Simulation summary

We ran r2SCAN on TiNiGe$_2$Si$_2$ (space group C2) and found that its average DOS within approximately ±0.2 eV of the Fermi level is 0.478 states/eV per atom.